## ordered BeS₀.₂Te₀.₈ [R3m], +2% (10-10) biaxial strain, out-of-plane dimension fixed
HSE06 hybrid DFT results
mean nearest-neighbor separation: 2.346 Å
smallest first-neighbour distance of tellurium: 2.417 Å
largest Te–ligand distance in the first coordination shell: 2.478 Å

## BaSiP₂O₈ [C2/m]
B3LYP results
calculated direct band gap: 7.767 eV

## ordered Hf₀.₇₅Zr₀.₂₅GeSb [I4mm]
r²SCAN+SOC results
average volume per atom: 20.8 Å3/atom

## Ru₄NiPdAl₄ [Amm2], -1.5% [001] uniaxial strain, lateral dimensions fixed
DFT (PBEsol) results
wavenumber of the lowest-lying optical phonon at the Brillouin zone centre (negative if imaginary): -49.13 cm-1

## Sc2RuCu2 [I4/mmm]
r2SCAN meta-GGA results
ρ: 6.805 g/cm^3
mean nearest-neighbor separation: 2.675 Å
a: 3.230 Å
length of lattice vector c: 14.88 Å
mean bond length between the Cu site and its 14 nearest neighbours: 2.875 Å

## Cs₂RbNi₃H₉ [R-3m]
DFT (PBEsol) results
wavenumber of the lowest-lying optical phonon at the Brillouin zone centre (negative if imaginary): 51.52 cm-1

## Ta₂AgGa₅ [P4/mmm], keeping the Ta₂AgAl₅ lattice
HSE06 hybrid DFT results
near-Fermi-level density of states (DOS, window half-width ≈ 0.2 eV): 0.322 states/eV per atom

## MgTiCu₂ [P4/mmm]
PBEsol+SOC results
net magnetic moment μ: 0.10 μ_B/atom

## ordered Cd₀.₂₅Zn₀.₇₅Te [R3m]
bond-order (force field) results
average volume per atom: 28.9 Å3/atom

## CaIn₂SnO₆ [R3], +1.5% equibiaxial strain in (10-10)
DFT-LDA results
calculated band gap: 1.62 eV

## ordered MoTe₀.₅Se₁.₅ [C2/m]
HSE06+D3(BJ) results
remark: doubtful
me*: 0.48 m_e

## Ba2BiSbO6 [R-3], +2% biaxial strain in the (0001) plane
PET-OMAD-S (machine-learned potential) results
strain energy: 8.141 meV atom⁻¹
mean in-plane normal stress in the tension-positive convention: 4.133 GPa

## PbSiO₄ [C222₁]
r²SCAN50+SOC results
calculated band gap: 6.08 eV

## Fe₇Ni [Im-3m]
HSE06 hybrid DFT results
remark: without LO-TO splitting
highest optical phonon frequency at Γ: 288 cm-1

## RaMgAsH [P3m1]
r²SCAN+SOC results
harmonic average of the effective mass of holes over crystal directions: 0.749 m_e

## CdCl2 [P3m1]
r²SCAN+D3(BJ) results
ρ: 4.087 g/cm^3
mean nearest-neighbor separation: 2.639 Å
a: 3.838 Å
length of lattice vector c: 17.52 Å
mean bond length between the Cl site and its 3 nearest neighbours: 2.639 Å
experiment: CdCl2 (C19, R-3m): density = 4.047 g/cm³